amorphous InGaZnO4 (cooled at 270 K/ps), O atom (bonded to 2 In and 1 Zn; 1.73 Å from the defect) at interstitial H (charge -1; as a hydroxyl; nearest metals Zn at 2.6 Å, In at 2.6 Å, In at 2.7 Å, Ga at 3.0 Å and In at 3.4 Å) by HSE06 on r2SCAN geometries (remark: such values missed their lab check; a learned potential made the glass; metals trap two of the electrons, and in HSE06 such forms are almost never as stable as charge +1) => C_Q(¹⁷O) 3.23 MHz